First-principles data

| crystal | symmetry | functional | result | lab value |
|---|---|---|---|---|
| green phase CuHo₂BaO₅ | - | r2SCAN+D4 | heat of formation -3.08 eV atom⁻¹ | - |
| huntite-type gadolinium iron borate | - | RPBE | K0 142 GPa | - |
| trigonal Nb₄Ba₅O₁₅ | P3̄m1 | HSEsol | a 5.741 Å; lattice parameter c 11.684 Å | a = 5.788, c = 11.778 Å (5H) |
| monoclinic YbKSiS₄ | P2₁ | r2SCAN+rVV10 | calculated bandgap 0.23 eV | YbKSiS4 (monoclinic): band gap = 2.34 eV (single crystal) |